Crystal  System  Method  Remark  Result
HCOO on Mo(111)  1.2 nm² surface supercell  rev-vdW-DF2  -  ΔEf per adsorbate at θ = 0.8 nm⁻² (ref. H2O(g), CH4(g), H2(g)) -0.25 eV; ΔEf per adsorbate at θ = 2.5 nm⁻² (ref. H2O(g), CH4(g), H2(g)) -0.32 eV; ΔEf per adsorbate at θ = 5.0 nm⁻² (ref. H2O(g), CH4(g), H2(g)) -0.31 eV; ΔEf per adsorbate at θ = 5.8 nm⁻² (ref. H2O(g), CH4(g), H2(g)) -0.26 eV; ΔEf per adsorbate at θ = 7.5 nm⁻² (ref. H2O(g), CH4(g), H2(g)) 0.08 eV; ΔEf per adsorbate at θ = 8.3 nm⁻² (ref. H2O(g), CH4(g), H2(g)) 0.34 eV
δ-Ni2Si(100) (axes b < a < c), Ni-terminated, with an atomic Cl adlayer  1.05 nm² surface supercell  RPBE//rev-vdW-DF2  not checked against measurements; the surface itself rearranges; a forced packing, past saturation  average formation energy per adsorbate at a coverage of 13.4 nm⁻², relative to gas-phase Cl2 -0.41 eV
an adlayer of NH2 on Ru(0001)  1.02 nm² cell  RPBE//rev-vdW-DF2  the surface itself rearranges; at best metastable in rev-vdW-DF2; lies above a mixture of thinner and denser layers in rev-vdW-DF2  E_f per adsorbate at 14.7 nm⁻² (average, referenced to NH3(g) and H2(g)) 0.85 eV
layer of P adatoms on the (211) surface of Rh  1.07 nm² surface supercell  optB88-vdW//rev-vdW-DF2  the surface itself rearranges; at best metastable in rev-vdW-DF2; may be far too high, as forms that rebuild the surface were set aside  E_f per adsorbate at 20.6 nm⁻² (average, referenced to PH3(g) and H2(g)) -0.78 eV
layer of B adatoms on the (111) surface of Ni  0.85 nm² surface supercell  RPBE//rev-vdW-DF2  not checked against measurements  E_f per adsorbate at 1.2 nm⁻² (average, referenced to BH3(g) and H2(g)) -0.75 eV; E_f per adsorbate at 23.6 nm⁻² (average, referenced to BH3(g) and H2(g)) -0.83 eV
atomic fluorine adsorbed as a layer on Al/Ir-terminated IrAl(110)  1.02 nm² surface supercell  rev-vdW-DF2  not checked against measurements; the surface itself rearranges  average formation energy per adsorbate at a coverage of 3.9 nm⁻², relative to gas-phase F2 -3.45 eV; average formation energy per adsorbate at a coverage of 5.9 nm⁻², relative to gas-phase F2 -3.45 eV; average formation energy per adsorbate at a coverage of 7.8 nm⁻², relative to gas-phase F2 -3.43 eV; average formation energy per adsorbate at a coverage of 9.8 nm⁻², relative to gas-phase F2 -3.43 eV
TaSi2(10-12)-Si surface carrying an atomic C adlayer  1.53 nm² surface supercell  RPBE//rev-vdW-DF2  not checked against measurements; the surface itself rearranges  E_f per adsorbate at 0.7 nm⁻² (average, referenced to CH4(g) and H2(g)) 2.26 eV; E_f per adsorbate at 2.0 nm⁻² (average, referenced to CH4(g) and H2(g)) 2.20 eV; E_f per adsorbate at 3.9 nm⁻² (average, referenced to CH4(g) and H2(g)) 2.21 eV; E_f per adsorbate at 5.9 nm⁻² (average, referenced to CH4(g) and H2(g)) 2.30 eV; E_f per adsorbate at 10.5 nm⁻² (average, referenced to CH4(g) and H2(g)) 2.48 eV
an adlayer of atomic Ti on Si-terminated C49-TiSi2(021) (axes a < c < b)  1.36 nm² cell  optB88-vdW//rev-vdW-DF2  not checked against measurements; lies above a mixture of thinner and denser layers in rev-vdW-DF2  mean formation energy per adsorbate at 8.8 per nm², against Ti(s) -0.01 eV
(110) facet of CoAl, Al/Co-terminated, with adsorbed NH  0.91 nm² surface supercell  RPBE//rev-vdW-DF2  not checked against measurements; the surface itself rearranges  E_f per adsorbate at 13.2 nm⁻² (average, referenced to NH3(g) and H2(g)) 0.53 eV
Mo/MoSi2(10-11) (atomic adlayer, Si-terminated hexagonal-phase substrate)  1.07 nm² surface supercell  rev-vdW-DF2  not checked against measurements; the surface itself rearranges; at best metastable in rev-vdW-DF2; lies above a mixture of thinner and denser layers in rev-vdW-DF2; may be far too high, as forms that rebuild the surface were set aside  mean formation energy per adsorbate at 11.2 per nm², against Mo(s) 0.76 eV; mean formation energy per adsorbate at 13.1 per nm², against Mo(s) 0.73 eV
NH adlayer on the Al-terminated γ-TiAl(110) surface  1.37 nm² surface supercell  r²SCAN+rVV10//rev-vdW-DF2  not checked against measurements; the slab's lower magnetic state isn't used  E_f per adsorbate at 0.7 nm⁻² (average, referenced to NH3(g) and H2(g)) -1.08 eV; E_f per adsorbate at 2.2 nm⁻² (average, referenced to NH3(g) and H2(g)) -1.08 eV; E_f per adsorbate at 4.4 nm⁻² (average, referenced to NH3(g) and H2(g)) -1.08 eV; E_f per adsorbate at 6.6 nm⁻² (average, referenced to NH3(g) and H2(g)) -1.04 eV; E_f per adsorbate at 8.8 nm⁻² (average, referenced to NH3(g) and H2(g)) -1.01 eV
an adlayer of Al(CH3) on Co(0001)  0.85 nm² cell  r²SCAN+rVV10//rev-vdW-DF2  not checked against measurements  average formation energy per adsorbed species at 1.2 per square nanometre, referred to solid aluminum and the gases CH4 and H2 -0.59 eV; average formation energy per adsorbed species at 3.5 per square nanometre, referred to solid aluminum and the gases CH4 and H2 -0.59 eV